Simulation summary

formula	symmetry	case	method	remark	result
ZrSn<sub>3</sub>SSe<sub>7</sub>	P1, #1	neutral point defect Sn<sub>i</sub>, 24-atom host supercell	r2SCAN+D3(BJ)	-	largest shift of a host atom 0.463 Å
ThCl4	I41/a	(100) surface, 12.9 Å film	r2SCAN	-	ionization energy 8.63 eV
ordered MgAs<sub>0.5</sub>Sb<sub>1.5</sub>	Cmc2<sub>1</sub>, #36	-	HSE12s	-	median energy of the optical transitions 2.650 eV
ordered CoSn<sub>0.5</sub>Ge<sub>0.5</sub>	P2<sub>1</sub>/c, #14	-	LDA	-	density of states within about 0.4 eV of the Fermi level 0.872 states/eV per atom
Mg<sub>4</sub>Y<sub>3</sub>Cu<sub>2</sub>	-	slab model of the (001) surface, approximately 8 Å thick, indexed in the ordered unit cell, with Lu on the outermost Y sites	PBEsol	doubtful	density of states within about 0.2 eV of the Fermi level 0.745 states/eV per atom
ZrSnS3Se	Pmn21	-	PET-OMat-S+D3(BJ) (machine-learned potential)	-	bulk modulus 37 GPa
InAlPSb	Pmc2<sub>1</sub>, #26	neutral point defect V<sub>Al</sub>, 32-atom host supercell	r2SCAN	-	mean outward shift of the defect site's first shell of neighbours -0.191 Å; largest shift of a host atom 0.435 Å
rhombohedral bismuth ferrite	-	point defect Si<sub>Fe</sub>, on 1 of 6 sublattice sites	PBEsol	doubtful: the moment doesn't fit the electron count, so bands are partly filled on this k-mesh	net spin moment of the cell 4.215 μB; largest spin moment on one atom 3.558 μB
NbRuGe	P-6m2	(11-20) surface, 8.5 Å film	r2SCAN+D3(BJ)+SOC	-	work function 4.39 eV
YHOSe (010)	P2<sub>1</sub>/m, #11	9.9 Å thick film	HISS	-	theoretical band gap 3.87 eV
RuCoAg<sub>2</sub>	P-3m1, #164	point defect Mg<sub>Ag</sub> (next to 9 Ag and 3 Ru), x_Mg = 25%	r2SCAN	-	density of states within about 0.4 eV of the Fermi level 0.678 states/eV per atom; spin polarisation near the Fermi level -39.64 %; net spin moment of the cell 6.253 μB; largest spin moment on one atom 1.997 μB
TiPtCuAl	F-43m, #216	-	EAM (force field)	without LO-TO splitting	top optical phonon 235 cm-1
Mg4Zn4S3O2SeTe2	Pmm2	-	LDA (VWN)	-	density of states within about 0.4 eV of the Fermi level 0.085 states/eV per atom
Ca<sub>2</sub>AlGeAs	P-1, #2	point defect P<sub>As</sub>, on 1 of 6 sublattice sites	AM05	doubtful: the k-points may have missed a band edge, or a crossing of bands	theoretical gap between filled and empty levels 0.081 eV
tantalum diselenide	R-3m, #166	nanosheet, 3L	vdW-DF2	-	density of states within about 0.2 eV of the Fermi level 0.700 states/eV per atom
Ca<sub>4</sub>Al<sub>2</sub>N (110)	I4<sub>1</sub>/amd, #141	5.1 Å thick film	r2SCAN	-	work function 2.43 eV
La<sub>3</sub>YSb<sub>4</sub>	Cmmm, #65	neutral point defect V<sub>Y</sub>, 32-atom host supercell	HSE06	-	density of states within about 0.4 eV of the Fermi level 0.341 states/eV per atom
Ag<sub>8</sub>Cu (0001)	R-3, #148	20.8 Å thick film	r2SCAN	-	mean distance to the nearest neighbour 2.822 Å; distance between the film's outermost nuclei 18.56 Å; shortest distance between two atoms 2.809 Å
Sr3Pd2Sn3	C2/m	(010) surface, 7.0 Å film	HSE06	doubtful: it includes the strain energy of another functional's geometry	surface energy 1.02 J/m2
Zr<sub>2</sub>PdAl<sub>3</sub>	R-3m, #166	point defect Hf<sub>Zr</sub>, on 1 of 8 sublattice sites	MS-PBEl	-	density of states within about 0.4 eV of the Fermi level 0.819 states/eV per atom
tin ditelluride (110)	Pa-3, #205	10.6 Å thick film	PET-MAD-S 1.6 (machine-learned potential)	-	surface energy 0.18 J/m2
BiTeS	C2/m	(110) surface, 12.3 Å film	r2SCAN	doubtful: it includes the strain energy of another functional's geometry	surface energy 0.26 J/m2
CaCuAu<sub>3</sub>Al<sub>8</sub>	C2/m, #12	-	MACE-MPA-0 (machine-learned potential)	-	energy of formation -0.31 eV/atom
Ti<sub>4</sub>GaAlN<sub>2</sub> (11-20)	P-6m2, #187	5.9 Å thick film	PBEsol	-	surface energy 2.42 J/m2
Ti<sub>4</sub>Al<sub>3</sub>	-	slab model of the (0001) surface, ~11 Å thick, outermost Al replaced by In	r2SCAN	doubtful: the cells may be in different spin or electronic states, so their differences needn't come from the stated change	work function 4.47 eV
Fe3Co2	I4/mmm	neutral Fe-on-Co antisite, 25-atom cell	r2SCAN	-	mean outward shift of the defect site's first shell of neighbours 0.006 Å; largest shift of a host atom 0.010 Å
Pd12Ag3Cu	P4/mmm	neutral Pd-on-Ag antisite (site 1 of 2), 32-atom cell, from the pure elements	PET-OMat-S (machine-learned potential)	-	defect formation energy 0.16 eV
Ca<sub>3</sub>Zn<sub>8</sub>In<sub>3</sub>	C2/m, #12	point defect Ga<sub>In</sub> (8-fold site), on 1 of 6 sublattice sites	PBEsol	-	density of states within about 0.4 eV of the Fermi level 0.380 states/eV per atom
KCrC<sub>4</sub>H<sub>4</sub>O<sub>10</sub>	C2/m, #12	neutral point defect V<sub>O</sub> (site 1 of 3), 40-atom host supercell	PBEsol	-	net spin moment of the cell 6 μB; largest spin moment on one atom 2.467 μB
Sc<sub>4</sub>MoAl<sub>3</sub>	I4/mmm, #139	neutral point defect Sc<sub>Al</sub> (8-fold site), 32-atom supercell, elemental reference states	SevenNet-l3i5 (machine-learned potential)	-	defect formation energy 1.35 eV
MgZn2Se3	I-4m2	(100) surface, 10.1 Å film	PBEsol+D3	doubtful: it includes the strain energy of another functional's geometry	surface energy 0.67 J/m2
CsKCd2Sb2	P-3m1	(11-20) surface, 9.6 Å film	PBEsol+D3(BJ)	doubtful: it includes the strain energy of another functional's geometry	surface energy 0.56 J/m2